Computed values

Compound & Space group & System & Theory & Remark & Result \\
\hline
dimolybdenum carbide (Mo2C) & Pbcn, No. 60 & migration of the N interstitial, in its stable configuration N displaces C and occupies its site, along [001], where diffusion is fastest, N2 pressure of 1 bar, dilute limit assumed, compound formation neglected & PBEsol + harmonic transition-state theory on rescaled r2SCAN geometries and vibrations & not checked against measurements; the lowest interstitial has a host atom off its site, which may take a high barrier to reach; in the undisturbed crystal it would dissolve less, bind to vacancies more strongly and perhaps move faster; one saddle of the network is mostly a move of host atoms, with an assumed prefactor; reaching this path from the most stable site may cost more & log10 of the permeability in atoms/(m s) (100 °C) -9.7; log10 of the permeability in atoms/(m s) (400 °C) 2.6; log10 of the permeability in atoms/(m s) (800 °C) 8.4 \\
amorphous Ga-Zn oxide (Ga:Zn = 5:1) & - & Ga atom (bonded to 4 O at 1.82 to 1.89 Å), defect-free, quenched sample 6 & LAK on r2SCAN geometries & such values missed their lab check; a learned potential made the glass; the sign means little, as η is near 1 & quadrupole coupling C_Q of ⁷¹Ga -14.1 MHz \\
atomic F on the Si/Ti-terminated C54-TiSi2(131) surface & - & axes a < b < c, 1.4 F atoms/nm², most stable site & rev-vdW-DF2 & - & largest displacement of a host atom 0.20 Å; strain energy of the host lattice 0.16 eV \\
dissociation of adsorbed CH3CH2OH into CH2CH2OH* and H* on Ru(0001) bearing 2.9 trimethylenemethane per nm² & - & 1.02 nm² cell, tmm: trimethylenemethane & optB88-vdW//rev-vdW-DF2 & the same calculation in rev-vdW-DF2 missed its lab check on clean surfaces' barriers & activation barrier from the adsorbed reactant 1.55 eV; reverse activation barrier from the separately adsorbed products 0.87 eV; energy of the transition state relative to the gas-phase reactant 1.14 eV \\
scandium trialuminide (Al3Sc) & Pm-3m, No. 221 & Si_Sc at the (111) CTB, mirror twin, relative to the corresponding bulk site & PBEsol on rescaled r2SCAN geometries (VASP) & not checked against measurements; the reference site may not be converged & site energy (0.0 Å from the fault's middle, beside 12 Al) -0.152 eV; site energy (2.3 Å from the fault's middle, beside 12 Al) -0.164 eV \\
bare bixbyite Y2O3(111) & - & surface O atom (bonded to 3 Y, and to Si of the adsorbate; 0.2 Å above the adsorbate-free surface's top heavy atom) beside reacted SiMe3Cl (split into C3H9Si (on O and Y) and Cl (on Y)), coverage 0.52 per nm² & r2SCAN ΔSCF on r2SCAN+rVV10 geometries & its lab check passed, but had no case like this; other products may be lower & core-level O 1s binding energy (from the vacuum level of the adsorbate-free surface, calibrated to one measured line) 535.67 eV; core-level O 1s binding-energy shift (relative to the substrate's own line) 1.86 eV; initial-state part of the O 1s shift (relative to the substrate's own line) 1.09 eV; final-state (screening) part of the O 1s shift (relative to the substrate's own line) 0.77 eV \\
gas-phase oxidative addition Pt(acac)2 + N2H4 → Pt(acac)2(NH2)2 & - & acac: acetylacetonate & ωB97X-D3(BJ) & - & Hirshfeld charge on the Pt in the first reactant 0.34 e; N-N distance (reacting bond in the second reactant) 1.42 Å; N-N Mayer bond order (reacting bond in the second reactant) 1.08; Hirshfeld charge on the N at the reaction site in the second reactant -0.23 e \\
aluminum antimonide (AlSb) & - & Si at the Al position, 1E20 defects/cm3 of charge -1, Si shifted off its lattice site (interstitial-like, adjacent vacancy), phonon scattering by carriers not included & PBEsol (partly with r2SCAN force constants) + T-matrix and Boltzmann transport & the same calculation in r2SCAN missed its lab check on dopants that give free carriers; the defect's scattering is probably a little low; from a small supercell, whose images affect the defect strongly & mean phonon-defect scattering rate from the force-constant change alone (0.5 THz) 0.25 ns⁻¹; mean phonon-defect scattering rate from the force-constant change alone (1 THz) 17 ns⁻¹; mean phonon-defect scattering rate from the force-constant change alone (1.5 THz) 90 ns⁻¹; mean phonon-defect scattering rate from the force-constant change alone (2 THz) 87 ns⁻¹; mean phonon-defect scattering rate from the force-constant change alone (3 THz) 84 ns⁻¹ \\
hydroxylated monoclinic HfO2(-111), with 2.3 terminal OH and 2.3 bridging OH per nm² & - & band of the bend of OH bonded to two Hf (the 3rd highest in wavenumber of 3 such; one mode per cell) at the reacting site after the step O-H* + HfCl4 → O-HfCl3* + HCl, 1.3 nm² cell & GGA-PBEsol & such values missed their lab check in r2SCAN+rVV10; the product may have lower forms & harmonic wavenumber 733 cm-1 \\
decomposition of surface-bound CH3CHCHC to surface-bound CH2CHCHC and hydrogen adatom on Ir(100) & - & - & RPBE//rev-vdW-DF2 & - & activation barrier from the adsorbed reactant 0.75 eV \\
reaction Cu(acac)* → Cu* + acac* on Al/Cu-terminated θ-CuAl2(101) & - & acac: acetylacetonate & harmonic transition-state theory on RPBE//rev-vdW-DF2 & the surface itself rearranges; no saddle, as the path falls straight to the products & log10 of the forward rate constant in s⁻¹ (200 °C) 12.7; log10 of the forward rate constant in s⁻¹ (300 °C) 12.6; log10 of the forward rate constant in s⁻¹ (400 °C) 12.6; log10 of the backward rate constant in s⁻¹ (300 °C, per site at unit coverages) 10.4 \\
diffusion of the pair of substitutional Ta and a vacancy on Si sites in bulk fluorite NiSi2 & - & - & GGA-PBEsol & not checked against measurements & migration barrier 1.44 eV \\
polar orthorhombic (Pca21) ZrO2 with Sc on 12.5% of the cation sites and W on 6.25% of the cation sites & - & stress-free, one quasi-random Zr26Sc4W2O64 cell & DFT-LDA & not checked against measurements & mean optical permittivity 5.62 \\
hydroxylated α-cristobalite SiO2(101) (single silanols, 4.9 OH/nm²) & - & band of the O-H stretch of weakly hydrogen-bonded OH bonded to Si (one mode per cell) at the reacting site after the step Ga-O-H* + HfCl4 → Ga-O-HfCl3* + HCl (earlier: GaMe3 binds at O-H and loses Me as CH4, then H2O replaces the grafted group's Me with OH, releasing CH4 (twice)), 1.6 nm² surface cell & GGA-PBEsol & such values missed their lab check in r2SCAN+rVV10; another conformer than in r2SCAN+rVV10; the product may have lower forms & harmonic wavenumber 3461 cm-1 \\
platinum (Pt) & Fm-3m, No. 225 & substitutional Ru on the Pt site at the maximum of the generalized stacking fault energy (GSFE) curve for 1/6[11-2] slip on the (111) plane & RPBE on r2SCAN geometries & not checked against measurements; this method finds another magnetic state & segregation energy (on the site nearest the fault plane, negative if bound) 0.032 eV; segregation energy (on the lowest site near the fault, negative if bound) -0.032 eV \\
(0001) surface of β-Si3N4 covered with NH2 (6.0 nm⁻²) and NH (6.0 nm⁻²) & - & reaction N-H* + P(NMe2)3 → N-P(NMe2)2* + HNMe2 (first ligand exchange), cell area 1.50 nm² & r2SCAN+rVV10 & not checked against measurements & adsorption energy before reaction (negative if bound) -0.67 eV; reaction energy (from the separated reactants to the separated products) -0.49 eV; reaction energy (from the separated reactants to the adsorbed products, before desorption) -0.92 eV; desorption energy of the gaseous product 0.43 eV \\